According to PBEsol, BeZnSnSiAs4 (space group #82) has an electron band mass of 0.27 m₀.

At the PBEsol level, ordered Mg0.5Hg0.5Te (space group #156) (remark: doubtful: the gap is so narrow that the bands may be inverted) shows an electron band mass of 0.04 m₀.

At the v2-sregTM level, BaSr3Sb2O (space group #107) shows an electron band mass of 0.22 m₀.

According to r2SCAN, Na6OPo2 (space group #164) has an electron band mass of 0.16 m₀.

According to MGGAC, SrAl2O4 (space group Pnma) has an electron band mass of 0.67 m₀.

At the r2SCAN level, AgTlGeBr6 (space group P312) shows an electron band mass of 1.02 m₀.

According to r2SCAN, magnesium hexafluorosilicate (space group #225) has an electron band mass of 0.58 m₀.

According to HSE06, LaGaOSe2 (space group #39) has an electron band mass of 1.20 m₀.

According to PBEsol, CaBi2ZrO6 (space group #148) has an electron band mass of 0.59 m₀.

According to MS1, Cd2ScBiO6 (space group #146) has an electron band mass of 0.27 m₀.

According to rSCAN, CsK2Br3 (space group #71) has an electron band mass of 0.38 m₀.

According to PBEsol, La3Au3Bi2SbH3 (space group R3) (remark: doubtful: the gap is so narrow that the bands may be inverted) has an electron band mass of 0.86 m₀.

At the MGGAC level, SrCaNCl (space group R3m) shows an electron band mass of 0.57 m₀.

At the HSE12 level, In4Al3Sb6As (space group #160) shows an electron band mass of 0.12 m₀.

At the PBEsol level, Rb3YCl6 (space group R-3) shows an electron band mass of 0.50 m₀.

According to SG4, Cs2Na3LiP2 (space group #6) has an electron band mass of 0.15 m₀.

According to r2SCAN+D3(BJ), FrNa2AsO4 (space group #121) has an electron band mass of 0.38 m₀.

According to rVV10, Mo3SSe4Te (space group #8) (remark: doubtful) has an electron band mass of 0.69 m₀.

According to optPBE-vdW, Bi3InSe3Te3 (space group #160) has an electron band mass of 0.20 m₀.

According to r2SCAN, SrPbSn2O6 (space group #146) has an electron band mass of 0.60 m₀.

At the optB88-vdW level, MgCd4S5 (space group R3m) shows an electron band mass of 0.14 m₀.

According to mTASK, K4AuHCl2 (space group P2/m) has an electron band mass of 0.78 m₀.

At the MS-B86bl level, K2PdSe2 (space group #36) shows an electron band mass of 0.68 m₀.

At the PBEsol level, Hf2PtNiGe2 (space group P-4m2) (remark: doubtful: the gap is so narrow that the bands may be inverted) shows an electron band mass of 0.66 m₀.